Simulation summary

| formula | symmetry | functional | remark | result |
|---|---|---|---|---|
| Ti2AlC/InGaAs2(001) | - | r²SCAN with HSE06 band edges | this method failed a lab check: a barrier's change between two contacts on one III–V crystal; this method failed a lab check: a barrier's change between two nitrides or other such compounds on Si or Ge | electron barrier -0.392 eV; hole barrier 0.911 eV |
| LiCl(100)/PtS2(0001) heterojunction | - | r²SCAN+rVV10 with HSE06 band edges | - | valence offset (film less substrate) -1.99 eV; conduction offset (film less substrate) 4.70 eV |
| Fm-3m Al(111) on F-43m AlSb(111)A, fit 4 | - | r²SCAN+rVV10 | - | shortest distance across 2.63 Å; interface dipole 0.105 eV |
| trigonal SiO2(10-10) covered by Rb2O(111) | - | r²SCAN+rVV10 | - | shortest distance across 2.79 Å |
| KNbO3/LaSc0.75In0.25O3 on BaHf0.25Ti0.75O3(001) | - | a dielectric-dependent hybrid + SOC | this method failed a lab check: barrier for electrons | electron barrier from the first layer into the second 3.43 eV |
| Pm-3n V3Si(110) on F-43m GaAs(110) | - | r²SCAN+rVV10 with HSE06 band edges | this method failed a lab check: a barrier's change between two metals on one substrate | electron barrier 0.770 eV; hole barrier 0.536 eV |
| Im-3m W(110) on P-3m1 Pr2O2S(0001) | - | r²SCAN+rVV10 | - | shortest distance across 2.03 Å; interface dipole 2.35 eV |
| tetragonal MoO2(101)/CaI2(0001) interface | - | r²SCAN+rVV10 with HSE06 band edges | this method failed a lab check: a barrier's change between two metals on one substrate | electron barrier 0.700 eV; hole barrier 3.58 eV |
| Hf2ZrO3 | P-62m, hexagonal | r2SCAN | - | net magnetic moment 0.00 μB per atom |
| Nb2O5(111) covered by CaF2(111) | - | r²SCAN+rVV10 | - | work of separation 0.970 J/m²; shortest distance across 2.11 Å; interface dipole -0.579 eV |
| ZnO–CdZnO (25% Cd) heterointerface (substrate: Cd0.25Zn0.75O(10−10)) | - | HSE06 + SOC | this method failed a lab check: barrier for holes | hole barrier from the first layer into the second -0.0319 eV |
| Nb(110) in contact with ilmenite-structured MgTiO3(10−14) | - | r²SCAN+rVV10 with HSE06 band edges | - | electron barrier 0.818 eV |
| Fm-3m Ar(110) on P2/c YTaO4(001) | - | r²SCAN+rVV10 with HSE06 band edges | - | valence offset (film less substrate) -2.78 eV; conduction offset (film less substrate) 2.00 eV |
| Pm-3m KMgF3(100) on Fm-3m CsH(100) | - | r²SCAN+rVV10 | - | work of separation 0.766 J/m²; shortest distance across 1.93 Å; interface dipole 1.41 eV |
| Pbcn CaB2O4(001) on Fd-3m ZnGa2O4(110) | - | r²SCAN+rVV10 | - | work of separation 0.848 J/m²; shortest distance across 1.92 Å; interface dipole -1.69 eV |
| Mo(110) on Al-ended LiAlO2(101) (γ-LiAlO2 structure) | - | r²SCAN+rVV10 with HSE06 band edges | - | electron barrier 2.89 eV |
| Zn3Mo2O9(001) covered by hexagonal CdSe(11-20) | - | r²SCAN+rVV10 | - | work of separation 0.713 J/m²; shortest distance across 2.26 Å; interface dipole -1.43 eV |
| Fm-3m KF(100) on P42/mbc SeO2(100) | - | r²SCAN+rVV10 | - | work of separation 0.133 J/m²; shortest distance across 2.81 Å; interface dipole -0.0349 eV |
| In2S3(001) covered by TiO2(112) [I41/amd] | - | r²SCAN+rVV10 | - | work of separation 0.671 J/m²; shortest distance across 2.20 Å; interface dipole 0.195 eV |
| Ag2MoO4(110) covered by CaF2(110) | - | r²SCAN+rVV10 | - | work of separation 0.667 J/m²; shortest distance across 2.32 Å; interface dipole -1.11 eV |
| trinickel aluminide (Ni3Al) | Fm-3m, cubic | r2SCAN | - | volume 11.0 Å³ per atom |
| Pm-3m NbIr3(110) on Fm-3m ThO2(110) | - | r²SCAN+rVV10 | this method failed a lab check: work of separation | work of separation 2.65 J/m² |
| monoclinic HfO2(10-1) covered by Ru(10-10) | - | r²SCAN+rVV10 | - | shortest distance across 2.06 Å; interface dipole 0.802 eV |
| F-43m AlAs(111)A on P21/m Zn3Mo2O9(001) | - | r²SCAN+rVV10 | - | work of separation 1.49 J/m²; shortest distance across 1.78 Å; interface dipole 0.772 eV |
| Ga4Ti5O16 | C2/m | r2SCAN | - | shear modulus 90 GPa; Young's modulus 232 GPa |
| P63/mmc Tm(0001) on P63mc GaN(0001)A, fit 3 | - | r²SCAN+rVV10 | - | shortest distance across 2.10 Å; interface dipole -2.33 eV |
| V4N(01-16) surface | P3121, trigonal | r2SCAN | - | surface energy 2.16 J/m² |
| CuBr(110)/ZnAl2O4(110) heterojunction | - | r²SCAN+rVV10 with HSE06 band edges | - | valence offset (film less substrate) 2.91 eV; conduction offset (film less substrate) -0.945 eV |
| Zn0.4375Cd0.5625Te/Zn0.4375Cd0.4375Mg0.125Te on Zn0.5Cd0.5Te(001) | - | HSE06 + SOC | - | electron barrier from the first layer into the second 0.0969 eV; hole barrier from the first layer into the second 0.0862 eV; computed first layer's gap 1.50 eV; computed second layer's gap 1.68 eV |
| TiNi9Ge2 | P4/mmm, tetragonal | r2SCAN | - | bulk modulus 214 GPa |
| ZrC(100)/1L BiOCl contact | - | r²SCAN+rVV10 | - | unrelaxed work of separation 0.394 J/m²; spacing 3.01 Å; work function of the contact 4.16 eV; change of vacuum level on adding the sheet 0.187 eV |
| Ta2Te3(20-1) covered by CrO2(110) | - | r²SCAN+rVV10 | - | work of separation 0.465 J/m²; shortest distance across 2.44 Å; contact potential 1.36 eV |